DFT results

Within ωB97X-D3(BJ), the gas-phase ligand exchange Ir(MeCp)(chd) + AlH3 → IrH(chd) + AlH2(MeCp) (chd: 1,3-cyclohexadiene) is found to have an entropy of reaction at 298 K and 1 bar of 53.9 J/(mol K) and a change in zero-point energy on reaction of 1.4 kJ/mol.
Within ωB97X-D3(BJ), the formation of PtH(CH3)Cl2(CO)2 from PtCl2(CO)2 and CH4 by gas-phase oxidative addition is found to have an entropy of reaction at 298 K and 1 bar of -116.4 J/(mol K) and a change in zero-point energy on reaction of 1.5 kJ/mol.
Within ωB97X-D3(BJ), the gas-phase reaction Hf(CH3O)3Cp + B(OH)(OSiH3)2 → Hf(OB(OSiH3)2)(CH3O)3 + CpH (second reactant: a molecular model of boron's hydroxyl; surface modeled: silica) is found to have an entropy of reaction at 298 K and 1 bar of 5.2 J/(mol K) and a change in zero-point energy on reaction of -4.6 kJ/mol.
Within ωB97X-D3(BJ), the gas-phase ligand exchange Cu(dmap)2 + BH3 → CuH(dmap) + BH2OCH(CH2N(CH3)2)(CH3) (dmap: 1-dimethylamino-2-propoxide) is found to have an entropy of reaction at 298 K and 1 bar of 34.7 J/(mol K) and a change in zero-point energy on reaction of 12.8 kJ/mol.
Within ωB97X-D3(BJ), the gas-phase abstraction NbH3Cp2 + OH → NbH2Cp2 + H2O is found to have an entropy of reaction at 298 K and 1 bar of 14.3 J/(mol K) and a change in zero-point energy on reaction of 7.6 kJ/mol.
the gas-phase abstraction pathway from TaBr5 + CH3 to TaBr4 + CH3Br was studied in ωB97X-D3(BJ), where its entropy of reaction at 298 K and 1 bar equals 21.2 J/(mol K) and its change in zero-point energy on reaction equals 17.6 kJ/mol.
Within ωB97X-D3(BJ), the reaction of TaCl5 with SiH2Cl2 to form Ta(SiHCl2)Cl4 and HCl in the gas phase is found to have an entropy of reaction at 298 K and 1 bar of -10.2 J/(mol K) and a change in zero-point energy on reaction of -5.1 kJ/mol.
Within ωB97X-D3(BJ), the gas-phase protolysis WH2Cp2 + HCl → WHCp2Cl + H2 is found to have an entropy of reaction at 298 K and 1 bar of -22.7 J/(mol K) and a change in zero-point energy on reaction of -6.7 kJ/mol.
Within ωB97X-D3(BJ), the gas-phase ligand exchange Al(CH3CH(CH3)O)(CH3)2 + SiH2Cl2 → Al(CH3CH(CH3)O)(CH3)Cl + SiH2ClCH3 is found to have an entropy of reaction at 298 K and 1 bar of -18.2 J/(mol K) and a change in zero-point energy on reaction of 4.4 kJ/mol.
Within ωB97X-D3(BJ), the gas-phase reaction MoO2Br2 + SiH3OH → MoO2(OSiH3)Br + HBr (second reactant: a molecular model of a lone silanol, in its smallest model; surface modeled: silica) is found to have an entropy of reaction at 298 K and 1 bar of -6.6 J/(mol K) and a change in zero-point energy on reaction of -9.3 kJ/mol.
the gas-phase reaction Al(CH3)3 + cyclo[NHSiH2NHSiH2] → Al(cyclo[NSiH2NHSiH2])(CH3)2 + CH4 (second reactant: a molecular model of a silazane ring of two Si; surface modeled: silicon nitride) was studied in ωB97X-D3(BJ) (remark: a structure keeps a stray imaginary mode), where its entropy of reaction at 298 K and 1 bar equals -27.8 J/(mol K) and its change in zero-point energy on reaction equals 2.1 kJ/mol.
the abstraction reaction SiH(CH3)3 + H → SiH(CH2)(CH3)2 + H2 in the gas phase was studied in ωB97X-D3(BJ), where its entropy of reaction at 298 K and 1 bar equals 34.4 J/(mol K) and its change in zero-point energy on reaction equals -9.9 kJ/mol.
the formation of W(SiH2Cl)Cl(CO)5 from W(CO)5 and SiH2Cl2 by gas-phase oxidative addition was studied in ωB97X-D3(BJ), where its entropy of reaction at 298 K and 1 bar equals -163.6 J/(mol K) and its change in zero-point energy on reaction equals 3.2 kJ/mol.
the gas-phase reaction SiCl3(CH2CH2CH3) + cyclo[NHSiH2NHSiH2] → SiCl2(CH2CH2CH3)(cyclo[NSiH2NHSiH2]) + HCl (second reactant: a molecular model of a silazane ring of two Si; surface modeled: silicon nitride) was studied in ωB97X-D3(BJ) (remark: a structure keeps a stray imaginary mode), where its entropy of reaction at 298 K and 1 bar equals -22.7 J/(mol K) and its change in zero-point energy on reaction equals -8.7 kJ/mol.
Within ωB97X-D3(BJ), the gas-phase ligand exchange MoO2Br2 + BH3 → MoH(O)2Br + BH2Br is found to have an entropy of reaction at 298 K and 1 bar of 24.7 J/(mol K) and a change in zero-point energy on reaction of 1.3 kJ/mol.
Within ωB97X-D3(BJ), the metathesis reaction WF6 + BCl3 → WClF5 + BCl2F in the gas phase is found to have an entropy of reaction at 298 K and 1 bar of 23.2 J/(mol K) and a change in zero-point energy on reaction of 1.1 kJ/mol.